DFT results

Crystal	Method	Remark	Step-foot site energy referenced to the terrace [eV]
a single Cu adatom at a B step (with a triangular microfacet), with Ti in every second site of its edge, of Cu(111)	DFT (PBEsol)	the added element's arrangement is assumed	-0.764